Compound & Symmetry & System & Theory & Remark & Surface energy [J/m2] \\
\hline
(0001)-oriented Zr$_{3}$Ge$_{2}$C$_{2}$ surface & R$\bar{3}$m & - & r2SCAN & - & 0.7 \\
(201)-oriented Ta$_{3}$B$_{2}$ surface & P4/mbm & - & r2SCAN & - & 3.3 \\
Al4RhF15 & R32 & (11-20) surface & r2SCAN & may be polar & 1.1 \\
(0001)-oriented Ti$_{12}$Ta$_{6}$Sn$_{5}$C$_{12}$Sb$_{4}$ surface & P$\bar{6}$2m & - & r2SCAN & - & 0.1 \\
(10$\bar{1}$1)-oriented YOs$_{3}$Be$_{2}$Al$_{6}$ surface & P6/mmm & - & r2SCAN & - & 1.8 \\
LiZn3InS5 & C2 & (103) surface & r2SCAN+rVV10 & - & 0.7 \\
(010)-oriented ordered CuGa$_{0.5}$Al$_{0.5}$Te$_{2}$ surface & Pmn2$_{1}$ & - & r2SCAN+rVV10 & - & 0.3 \\
W4BeB4 & Cmcm & (010) surface & r2SCAN & - & 2.3 \\
(331)-oriented ScWRu$_{2}$ surface & Fm$\bar{3}$m & - & r2SCAN & - & 2.1 \\
(101)-oriented CuAl$_{3}$PN$_{5}$ surface & C222$_{1}$ & - & r2SCAN & - & 2.3 \\
(001)-oriented WMo$_{2}$Se$_{6}$ surface & Cmcm & - & r2SCAN & - & 0.0 \\
(11$\bar{2}$6)-oriented ordered Y$_{2}$Te$_{1.5}$S$_{1.5}$ surface & R3m & - & r2SCAN+rVV10 & - & 0.6 \\